Calculated properties

r2SCAN+D4 run on Nb2BS (P63/mmc) finished: calculated band gap = 0.00 eV
r2SCAN run on Pd6S (P-31c) finished: atomic volume = 15.3 Å3/atom